Simulation summary

When Mn3Ni3N2 (space group C2) is calculated with DFT (r2SCAN), the Γ-point spin-phonon shift is 98 1/cm and the lowest zone-center optical mode frequency found in either magnetic configuration is 86 1/cm.